Computed values

DFT (r2SCAN) run on TiIrAu (C2/m) finished: formation energy = -0.59 eV/atom